DFT-LDA predicts that CsS3Sc2 [P-3m1, No. 164] has a volume of 21 Å3/atom.
r2SCAN+rVV10 predicts that BeCdP8Zn2 [C2, No. 5] has a volume of 19 Å3/atom.
HSE06 hybrid DFT predicts that B2Cd5F4O6 [P2_1/c, No. 14] has a volume of 13 Å3/atom.
r2SCAN+U predicts that C6Na2Ni2O15 [R-3c, No. 167] has a volume of 12 Å3/atom.
r2SCAN+rVV10 predicts that K3NaO6Te2 [P-3, No. 147] has a volume of 18 Å3/atom.
rev-vdW-DF2 gives BS [C2/m, No. 12] a volume of 14 Å3/atom.
r2SCAN meta-GGA gives Nb2S3Se3 [P-1, No. 2] a volume of 22 Å3/atom.
r2SCAN+rVV10 gives Hg5K16Te8 [P4/mmm, No. 123] a volume of 38 Å3/atom.